{"compound": "SBr3", "space_group": "Cm", "method": "HSE06+D3", "S-site bond length averaged over the 5 nearest neighbours [Å]": 2.405}